Calculations on TiVCN (No. 8) with optB86b-vdW (remark: doubtful: it includes the strain energy of another functional's geometry) yield a formation enthalpy of -1.20 eV/atom.
With DFT (PBE), we obtain for rubidium hexafluoroplatinate(IV) (No. 164) a formation enthalpy of -2.17 eV/atom.
With DFT (r2SCAN), we obtain for Sn2Cs2Cl3I3 (No. 115) (remark: doubtful: it includes the strain energy of another functional's geometry) a formation enthalpy of -1.37 eV/atom.
Calculations on SnHgNb6 (No. 200) with MACE-MPA-0 (machine-learned potential) yield a formation enthalpy of -0.04 eV/atom.
With PW91, we obtain for MoWCr2N4 (No. 156) (remark: doubtful: it includes the strain energy of another functional's geometry) a formation enthalpy of -0.43 eV/atom.
With DFT (PBEsol), we obtain for Sr2InTaN4 (C2/m) (remark: doubtful: it includes the strain energy of another functional's geometry) a formation enthalpy of -0.74 eV/atom.
Calculations on CuAuI2 (No. 156) with WC yield a formation enthalpy of -0.05 eV/atom.
Calculations on BiNbSi2 (P63mc) with DFT (PBE) (remark: doubtful: it includes the strain energy of another functional's geometry) yield a formation enthalpy of 0.68 eV/atom.
With DFT (PBE), we obtain for NbZrCN (No. 99) (P4mm ordering, 17% unlike pairs) a formation enthalpy of -1.05 eV/atom.
Calculations on SnGeO2Se2 (Cmmm) with DFT (PBE) yield a formation enthalpy of -0.60 eV/atom.
With DFT (r2SCAN), we obtain for PdCo3GeSi3 (No. 146) (remark: doubtful: it includes the strain energy of another functional's geometry) a formation enthalpy of -0.28 eV/atom.
Calculations on NiCoRu2Si8 (No. 10) with PET-OMat-S (machine-learned potential) yield a formation enthalpy of -0.35 eV/atom.
With PET-OMat-S (machine-learned potential), we obtain for Ga3P2As (Imm2) a formation enthalpy of -0.39 eV/atom.
With MACE-MPA-0 (machine-learned potential), we obtain for ordered ZnS0.5Se0.5 (No. 115) a formation enthalpy of -0.76 eV/atom.
With TPSS, we obtain for ordered HgS0.5Se0.5 (No. 156) (remark: doubtful: it includes the strain energy of another functional's geometry) a formation enthalpy of -0.14 eV/atom.
Calculations on Ba2SnMnO6 (P4/mmm) with BLYP (remark: not the ground state; doubtful: it includes the strain energy of another functional's geometry) yield a formation enthalpy of -2.24 eV/atom.
With DFT (PBEsol), we obtain for FePtB2 (Amm2) a formation enthalpy of -0.15 eV/atom.
Calculations on Sn3Cu (No. 194) with PET-OMat-S (machine-learned potential) yield a formation enthalpy of 0.15 eV/atom.
Calculations on HfZrN2 (P-6m2) with rSCAN (remark: doubtful: it includes the strain energy of another functional's geometry) yield a formation enthalpy of -1.97 eV/atom.
Calculations on Ge5HfN8 (No. 6) with DFT (PBE) yield a formation enthalpy of -0.19 eV/atom.
Calculations on L12 Cu3Al (Pm-3m) with DFT (r2SCAN) yield a formation enthalpy of -0.18 eV/atom. Measurements on Cu3Al (phase not stated) find a formation enthalpy of -16.8 kcal/mol (298 K).
With MACE-MPA-0 (machine-learned potential), we obtain for Li6S2ClI (No. 123) a formation enthalpy of -1.32 eV/atom.
With DFT (r2SCAN), we obtain for FeNi (No. 221) a formation enthalpy of 0.03 eV/atom.
Calculations on Ta6PtAl (Pm-3) with PET-OMAD-S (machine-learned potential) yield a formation enthalpy of -0.31 eV/atom.